Crystal & Symmetry & System & Theory & Remark & Result \\
\hline
Ti-terminated TiN(111) surface, free of adsorbates & - & etch step HCl(g) → Cl (on 3 Ti) + H (on 3 Ti) (HCl breaking its H-Cl bond), A = 0.93 nm² per surface cell & rev-vdW-DF2//r²SCAN+rVV10 & not checked against measurements; its electronic state is in doubt; r2SCAN+rVV10's magnetism here may be an artefact & reaction energy (from the separated reactants to the product) -3.81 eV \\
NH$_{3}$-mediated Ge–Si bond hydrolysis in GeH(OH)$_{2}$–SiH$_{3}$ (SiGe cluster model) in water & - & 3 extra explicit H2O, [etchant] = 1 M, associative pathway & ωB97M-V/SMD//B3LYP-D4 & this method missed its lab check & Gibbs energy of the reactant complex relative to the separated reactants (25 °C) 15.8 kJ/mol; Gibbs energy of the first intermediate relative to the separated reactants (adduct, 25 °C) 52.6 kJ/mol; Gibbs energy of the second transition state relative to the separated reactants (Ge-Si breaks, 25 °C) 119.6 kJ/mol; Gibbs energy of the second intermediate relative to the separated reactants (with the bond broken and a new group on the center, 25 °C) 106.7 kJ/mol; Gibbs energy of the third transition state relative to the separated reactants (H transfer, 25 °C) 117.8 kJ/mol; Gibbs energy of the product complex relative to the separated reactants (25 °C) -7.4 kJ/mol \\
vapor-phase conversion of SnCl$_{2}$ and Al(C$_{2}$H$_{5}$)$_{3}$ into Sn(C$_{2}$H$_{5}$)Cl and Al(C$_{2}$H$_{5}$)$_{2}$Cl by exchange of ligands & - & - & ωB97X-D3(BJ) & - & transition-state entropy at 298 K and 1 bar (relative to the separated reactants, singlet path, step 2 of 2) -195.8 J/(mol K); zero-point contribution to the transition-state enthalpy (relative to the separated reactants, singlet path, step 2 of 2) 6.5 kJ/mol \\
hexagonal La$_{2}$O$_{3}$ & P$\bar{3}$m1 & Cu$_{\mathrm{La}}$ center, charge -1, spin 1/2, about Cs symmetry, nucleus: O with 1 Cu at 2.05 Å and 3 La at 2.35 to 2.38 Å, 2.05 Å from the atom with the most spin & DD-PBE0 on HSE06 geometries & - & isotropic ¹⁷O hyperfine coupling a -42.5 MHz; axial ¹⁷O hyperfine coupling b (A∥ = a + 2b) -15.2 MHz; quadrupole coupling eQVzz/h of ¹⁷O -3.26 MHz; net spin on the atom (in its Voronoi cell) 0.089 electrons \\